First-principles data

* CuN3 in I41/a: BLYP (remark: of the electrons alone, at long wavelengths) refractive index 1.32, birefringence 0.529
* C15 ScAl2: RPBE volume 18.6 Å³/atom